alpha′-Ag3In (Pm-3m), (111) surface, 4.8 Å film | sX-LDA (remark: doubtful: it includes the strain energy of another functional's geometry) | surface energy: 0.6 J/m2
NbCu2 (P6/mmm), (11-20) surface, 6.4 Å film | DFT-PBEsol | surface energy: 2.5 J/m2
LiRhSe2(10-10) surface (P-3m1), 16.3 Å thick | DFT (r2SCAN) | surface energy: 0.8 J/m2
AgCa6Pt5(010) surface (Cmmm), 14.6 Å thick | DFT-PBEsol | surface energy: 0.8 J/m2
W (Pm-3n), (110) surface, 15.1 Å film | HSE03 (remark: doubtful: it includes the strain energy of another functional's geometry) | surface energy: 4.0 J/m2 [experiment: W (Im-3m): mean surface energy 3 J/m²]
Ga4O8Si(001) surface (C2/m), 7.5 Å thick | BEEF-vdW (remark: doubtful: it includes the strain energy of another functional's geometry) | surface energy: 1.1 J/m2
AuCMn2(11-20) surface (R-3m), 5.8 Å thick | hybrid DFT (HSE06) (remark: doubtful: it includes the strain energy of another functional's geometry) | surface energy: 1.6 J/m2
RbSrCl2Br (P4/mbm), (100) surface, 7.6 Å film | sX-LDA (remark: doubtful: it includes the strain energy of another functional's geometry) | surface energy: 0.3 J/m2